Simulation summary

According to r²SCAN, the (001) surface of WMo2Si6 [Fmmm] (20.3 Å film) has a DOS within ~0.2 eV of EF of 0.238 states/eV per atom.
According to GGA-PBEsol, the (100) surface of CoNiInSb [P21] (4.9 Å film) has a DOS within ~0.2 eV of EF of 1.076 states/eV per atom, a spin polarization near the Fermi level of -52.65 % and a maximum spin magnetic moment on a single atom of 1.126 μ_B.